According to PBEsol, a 3-atom In cluster on α-cristobalite SiO2(101) with 4.9 F per nm² (unreacted with the surface) (remark: the same calculation in r2SCAN+rVV10 missed its lab check; rests on an intact structure that is metastable against reacting with the surface; the flat form isn't level) has an energy of the heaped or upright form less the flat-lying form of -0.01 eV.
According to HSE06+D3(BJ)//r2SCAN+rVV10, Ti_6 on monolayer h-BN (without surface reaction) (remark: the same calculation in r2SCAN+rVV10 missed its lab check; the program warned about an electronic state) has an energy of the heaped or upright form less the flat-lying form of -0.60 eV.
At the PBEsol level, ruthenium cluster (n = 4) on a bare TaN(100) substrate in the distorted cubic phase (without surface reaction) (remark: the same calculation in r2SCAN+rVV10 missed its lab check; a soft, vacancy-free slab, unlike the real crystal) shows an energy of the heaped or upright form less the flat-lying form of 0.27 eV.
At the PBEsol level, the In cluster of 4 atoms on the hydroxylated α-Al$_{2}$O$_{3}$(0001) surface, with 15.3 bridging OH per nm² (without surface reaction) (remark: the same calculation in r2SCAN+rVV10 missed its lab check) shows an energy of the heaped or upright form less the flat-lying form of 0.35 eV.
According to r2SCAN+rVV10, a 5-atom Rh cluster on a free monolayer of MoS2, with one top S in 16 missing (unreacted with the surface) (remark: this method missed its lab check) has an energy of the heaped or upright form less the flat-lying form of -0.14 eV.
At the HSE06+D3(BJ)//r2SCAN+rVV10 level, a 6-atom Ir cluster on bare monoclinic HfO2(-111) (unreacted with the surface) (remark: the same calculation in r2SCAN+rVV10 missed its lab check; rests on an intact structure that is metastable against reacting with the surface; the program warned about an electronic state) shows an energy of the heaped or upright form less the flat-lying form of -0.26 eV.
At the rev-vdW-DF2 level, a 6-atom Mo cluster on monolayer MoSe2 (unreacted with the surface) (remark: the same calculation in r2SCAN+rVV10 missed its lab check; rests on an intact structure that is metastable against reacting with the surface) shows an energy of the heaped or upright form less the flat-lying form of -2.04 eV.
According to r2SCAN+rVV10, a 5-atom W cluster on Al(111) (unreacted with the surface) (remark: this method missed its lab check; rests on an intact structure that is metastable against reacting with the surface) has an energy of the heaped or upright form less the flat-lying form of 0.09 eV.